DFT results

1. sodium barium niobium oxide (NaBa₂Nb₅O₁₅) in P4bm, #100: HSE06 hybrid DFT calculated least direct gap 4.17 eV, calculated band gap with spin-orbit coupling 4.12 eV, density 5.31 g/cm³, energy above competing phases 13 meV/atom [measured: NaBa2Nb5O15 (Cmm2): smallest direct gap 3.65 eV (single crystal, undoped polydomain crystal, grown from Na-poor composition, optical absorption), band gap 3.47 eV (single crystal, indirect, undoped polydomain crystal, grown from Na-poor composition, optical absorption); NaBa2Nb5O15 (tungsten bronze): density 5.39 g/cm³ (single crystal)]
2. lanthanum scandium oxide (La₃Sc₅O₁₂) in Ia3̄d, #230: HSE06 hybrid DFT calculated least direct gap 5.23 eV, calculated band gap with spin-orbit coupling 5.22 eV, density 4.88 g/cm³, energy above competing phases 70 meV/atom
3. WMoO6 in P21/c: HSE06 hybrid DFT calculated least direct gap 2.28 eV, calculated band gap with spin-orbit coupling 2.28 eV
4. Cu₂SiTe₃ in Cmc2₁, #36: HSE06 hybrid DFT calculated least direct gap 1.44 eV, calculated band gap with spin-orbit coupling 0.81 eV, density 5.65 g/cm³, energy above competing phases 6 meV/atom [measured: Cu2SiTe3 (cubic or tetragonal): density 5.47 g/cm³ (300 K)]
5. RbScTeSe in R3m: HSE06 hybrid DFT calculated least direct gap 2.39 eV, calculated band gap with spin-orbit coupling 1.39 eV
6. Sr₃Lu₂Si₃O₁₂ in Ia3̄d, #230: HSE06 hybrid DFT calculated least direct gap 5.20 eV, density 5.67 g/cm³, energy above competing phases 13 meV/atom
7. Ca2TeSe in P63/mmc: HSE06 hybrid DFT calculated least direct gap 3.26 eV, calculated band gap with spin-orbit coupling 2.02 eV
8. rubidium silver phosphide (Rb₅AgP₂) in P6₃/mmc, #194: HSE06 hybrid DFT calculated least direct gap 1.00 eV, calculated band gap with spin-orbit coupling 0.80 eV
9. Ga₂(CO₃)₃ in R3̄c, #167: HSE06 hybrid DFT calculated least direct gap 6.13 eV, calculated band gap with spin-orbit coupling 6.13 eV, density 3.36 g/cm³, energy above competing phases 53 meV/atom
10. Cu2Ta4O11 in C2/c: HSE06 hybrid DFT calculated least direct gap 2.85 eV, calculated band gap with spin-orbit coupling 2.55 eV, density 8.19 g/cm³, energy above competing phases 20 meV/atom
11. AgCu₂PSe₄ in I4̄2m, #121: HSE06 hybrid DFT calculated least direct gap 1.25 eV, calculated band gap with spin-orbit coupling 1.21 eV
12. actinium hafnium oxide (Ac₂Hf₂O₇) in Fd3̄m, #227: HSE06 hybrid DFT calculated least direct gap 5.95 eV, density 9.33 g/cm³, energy above competing phases -52 meV/atom